a-TiO$_{2}$ with an OH site density of 4.1 sites/nm², reaction C4H12NOSi* + H2 → C4H13NOSi + H* at a full inhibitor layer of bis(dimethylamino)dimethylsilane (bound by SiMe2(NMe2)2 + H* → SiC4H12N* + C2H7N; 2.0 per nm²), 1.46 nm² cell by r2SCAN+rVV10 (remark: one patch of a glass that a learned potential made) => d$_{TS}$(H–O) of the bond formed in the reaction 1.12 angstrom, d$_{TS}$(H–Ti) of the bond formed in the reaction 1.83 angstrom, H-H distance at the transition state, for a bond that the reaction breaks 1.09 angstrom, N–Ti separation at the saddle point for the bond that breaks 2.56 angstrom, O–Ti separation at the saddle point for the bond that breaks 2.18 angstrom, lower bound on the saddle-point imaginary frequency 602 cm-1
Si DB (Ge, O and Si back bonds) + F near the interface of HfO$_{2}$/SiO$_{2}$ with Si$_{0.75}$Ge$_{0.25}$(001) pseudomorphic to Si, 0.6 Å into the Si0.75Ge0.25 from interface 1, the upper (001) face of Si0.75Ge0.25 against SiO2 by HSE06 (remark: one site in one model; the site was built around H, so may be tight; a lower structure may be missing; not checked against measurements) => binding energy (positive if bound) relative to interstitial F 6.5 Å into the Si0.75Ge0.25 (Fermi level at the VBM of Si0.75Ge0.25) 2.63 eV, binding energy (positive if bound) relative to interstitial F 6.5 Å into the Si0.75Ge0.25 (Fermi level at mid-gap of Si0.75Ge0.25) 3.36 eV, binding energy (positive if bound) relative to interstitial F 6.5 Å into the Si0.75Ge0.25 (Fermi level at the CBM of Si0.75Ge0.25) 3.25 eV